Computed values

We ran r2SCAN on ordered W$_{0.5}$Mo$_{0.5}$O$_3$ [Cmcm] (Cmcm chemical order, 100% hetero-pairs) (remark: doubtful: it includes the strain energy of another functional's geometry) and found that its energy relative to the Pmm2 order is 2.211 meV/atom.

We ran LDA on ordered InP$_{0.25}$As$_{0.75}$ [Fmm2] and found that its energy relative to the Pmm2 order is -0.526 meV/atom.

We ran PBE on double perovskite Ba$_2$ScTaO$_6$ (P4/mmm chemical order, 100% hetero-pairs) (remark: doubtful: it includes the strain energy of another functional's geometry) and found that its energy relative to the Pmm2 order is -59.68 meV/atom.

When ordered AlP$_{0.25}$As$_{0.5}$Sb$_{0.25}$ [Pm] is calculated with PBEsol, the energy relative to the Pmm2 order is 5.575 meV/atom.

When TaNbN2 [Fdd2] is calculated with LDA (remark: doubtful: it includes the strain energy of another functional's geometry), the energy relative to the Pmm2 order is 1.523 meV/atom.

When Nb$_4$CN$_3$ [C2/m] (P$\bar{3}$m1 configuration) is calculated with PET-MAD-S 1.6 (machine-learned potential), the energy relative to the Pmm2 order is -3.137 meV/atom.

We ran PBE on ordered GaAs$_{0.25}$Sb$_{0.75}$ [Fmm2] and found that its energy relative to the Pmm2 order is -2.505 meV/atom.

When ordered Ga$_{0.75}$Al$_{0.25}$Sb [Pc] is calculated with LDA, the energy relative to the Pmm2 order is 0.010 meV/atom.

When ordered In$_{0.5}$Ga$_{0.5}$As$_{0.5}$Sb$_{0.5}$ [I$\bar{4}$m2] is calculated with PBE, the energy relative to the Pmm2 order is 3.484 meV/atom.

When ordered MgS$_{0.25}$Se$_{0.25}$Te$_{0.5}$ [Amm2] is calculated with r2SCAN+rVV10 (remark: doubtful: it includes the strain energy of another functional's geometry), the energy relative to the Pmm2 order is 5.997 meV/atom.

When ordered Sc$_{0.5}$In$_{0.5}$N [P4/mmm] is calculated with PBEsol, the energy relative to the Pmm2 order is 25.06 meV/atom.

When Mo2S3Se [P2/m] is calculated with GFN1-xTB (tight binding) (remark: doubtful: it relaxed to a cell whose proportions differ from the given one's by over 8%), the energy relative to the Pmm2 order is 4.536 meV/atom.

When PbHg2ZnTe4 [Amm2] is calculated with PBEsol, the energy relative to the Pmm2 order is 26.00 meV/atom.

We ran r2SCAN on Nb2CN [Pmmm] (P4/mmm order) (remark: doubtful: it includes the strain energy of another functional's geometry) and found that its energy relative to the Pmm2 order is 21.63 meV/atom.

We ran WC on ordered In$_{0.75}$Al$_{0.25}$P$_{0.5}$As$_{0.5}$ [Fmm2] (Amm2 chemical order, 50% hetero-pairs) (remark: doubtful: it includes the strain energy of another functional's geometry) and found that its energy relative to the Pmm2 order is -4.979 meV/atom.

We ran PBE on TlGaPAs [I$\bar{4}$m2] and found that its energy relative to the Pmm2 order is 0.834 meV/atom.